Calculated properties

We ran DFT-r2SCAN on a Si dangling bond (three O back bonds) near the SiO2/Si(001) interface (model 3) (3.6 Å into the amorphous SiO2 from interface 2, total charge 0, reaction: Si• + HF → Si-F + H) (remark: one path at one site in one model; the released atom ends up bonded, not free; only H's modes are counted; not checked against measurements) and found that its zero-point energy of the transition state minus that of the reactant state, with hydrogen is -0.182 eV, its zero-point energy of the transition state minus that of the reactant state, with deuterium is -0.129 eV, its ZPE(transition state) − ZPE(final state) for hydrogen is -0.120 eV, its ΔE_ZPE,rev (D) is -0.085 eV, its zero-point energy correction to the reaction energy, with hydrogen is -0.062 eV and its zero-point energy contribution to ΔE of reaction, with deuterium is -0.044 eV.
When HfCp(NMe2)3 adsorbed on a free monolayer of h-BN (coverage 0.74 per nm², intact) is calculated with r2SCAN+rVV10, the shortest nonbonded distance from H of the adsorbed species to B of the substrate surface is 2.64 angstrom, the largest change in d(Hf–C) from the free to the adsorbed molecule is -0.054 angstrom, the largest change in d(Hf–N) from the free to the adsorbed molecule is 0.025 angstrom and the largest change in d(C–H) from the free to the adsorbed molecule is 0.015 angstrom.
We ran r2SCAN + Landauer transport on the asymmetric 46.4° grain boundary (12 -11 5)/(16 -3 -5) (Σ29) in CsCl-type RhAl (remark: this method missed its lab check on pure metals' clean boundaries; a form of nearly equal energy has another resistance) and found that its area-specific resistance is 4.53 fΩ m², its 1 − T̄ for electrons incident from the (12 -11 5) grain (T̄ = mean transmission probability) is 65.2 %, its 1 − T̄ for electrons incident from the (16 -3 -5) grain (T̄ = mean transmission probability) is 67.4 % and its Landauer conductance per unit area is 0.1464 ×10¹⁵ S/m².
We ran DFT-HSE06 on an As dangling bond (backed by one As, one Ga and one In) with O in place of the As near the interface of Al2O3 on As-terminated In0.5Ga0.5As(001) (0.9 Å into the In0.5Ga0.5As from interface 1, the upper As-terminated (001) face of In0.5Ga0.5As against Al2O3) (remark: one site in one model; includes a wider rearrangement of the stack; not checked against measurements) and found that its passivation reaction energy (negative if exothermic) exchanging atoms with O2 molecules and grey As (Fermi level at mid-gap of In0.5Ga0.5As) is -1.44 eV.